First-principles data

Calculations on substitutional gold paired with substitutional nitrogen in silicon-I (charge +1, Cs symmetry, local vibrational mode: the highest of 2) with r2SCAN yield an isotopic shift in harmonic frequency on replacing the defect's ¹⁴N with ¹⁵N of -16.8 cm^-1.
Calculations on a missing silicon atom paired with interstitial hydrogen in 4H-silicon carbide (4H polytype, charge -3, Cs symmetry, local vibrational mode: the highest of 3 found about its light atoms, mainly a stretch of C-H) with r2SCAN (remark: further local modes may be missing) yield a harmonic frequency shift on replacing the defect's hydrogen with deuterium of -781.5 cm^-1, a ratio of harmonic wavenumbers before and after replacing the H atom in the defect with deuterium of 1.363 and a harmonic wavenumber shift on replacing ¹²C with ¹³C at a neighboring site 1.10 Å from the defect H atom of -8.2 cm^-1.